Computed values

When MnFeNi4Ga2 (#123) is calculated with DFT-HSE06 (remark: doubtful: it relaxed to a cell whose proportions differ from the given one's by over 8%), the mean atomic volume is 12 Å3/atom.
When Co2Cu4AgTi (Pmm2) is calculated with DFT-PBEsol, the mean atomic volume is 12 Å3/atom.
We ran DFT-r2SCAN on Ta3MoCo3Al (#187) and found that its mean density of states in a window of roughly ±0.2 eV centred on EF is 0.786 states/eV per atom.
We ran MACE-MPA-0 (machine-learned potential) on Zr2AlC MAX phase and found that its elastic stiffness constant C44 is 86.33 GPa, its νH is 0.243, its aggregate compressional wave velocity VP is 6.751 km s⁻¹, its shear sound speed (polycrystalline) is 3.935 km s⁻¹ and its Debye temperature derived from elastic moduli is 502.8 K.
When Zr6SiP2 (#189) is calculated with PET-OMAD-S (machine-learned potential) (remark: without LO-TO splitting), the top zone-centre optical mode is 435 1/cm.
We ran DFT-PBEsol on In2Zr2Se3S3 (#6) and found that its E_f is -0.9 eV per atom.
We ran DFT-PBEsol on B2 HfRu (#221) (+3% uniaxial strain along [111]) and found that its mean density of states in a window of roughly ±0.2 eV centred on EF is 0.235 states/eV per atom, its average Fermi velocity is 6.940 10⁵ m/s, its strain energy is 9.514 meV atom⁻¹ and its σ (uniaxial, tension positive) is 6.074 GPa.
We ran DFT-r2SCAN on FeIr3Ga2 (#123) and found that its mean density of states in a window of roughly ±0.2 eV centred on EF is 0.275 states/eV per atom, its spin polarization ratio near the Fermi energy is -38.12 % and its largest single-site spin moment (m_max) is 3.345 μ_B.
When Ti4Mn3Ru (#47) (on the lattice of V4Mn3Ru) is calculated with DFT-r2SCAN, the average nearest-neighbor distance is 2.473 angstrom and the Ti-site bond distance averaged over the first neighbor shell is 2.641 angstrom.
We ran optPBE-vdW on PbCoF4 (#12) and found that its CBM effective mass is 5.01 m0.
When Nb3W3Mo2 (#35) (+3% uniaxial strain along [100]) is calculated with DFT-PBEsol, the mean atomic volume is 16 Å3/atom.
When Cd3Zn2Te5 (#8) (-0.8% biaxial strain in the (100) plane) is calculated with PET-OMAD-S (machine-learned potential), the strain energy is 0.830 meV atom⁻¹ and the mean in-plane normal stress in the tension-positive convention is -0.539 GPa.
When CSi5 (#155) (-1% biaxial strain in the (0001) plane) is calculated with DFT-r2SCAN, the mean atomic volume is 16 Å3/atom.
When Ga4PAsSb2 (#38) is calculated with r2SCAN+rVV10 (remark: doubtful: it includes the strain energy of another functional's geometry), the E_f is -0.3 eV per atom.
We ran AM05 on Zr2TlN (P63/mmc) and found that its mean density of states in a window of roughly ±0.2 eV centred on EF is 0.436 states/eV per atom.
When Magnéli phase Ti9O17 (+2% biaxial strain in the (010) plane) is calculated with DFT (LDA), the mean density of states in a window of roughly ±0.4 eV centred on EF is 0.539 states/eV per atom.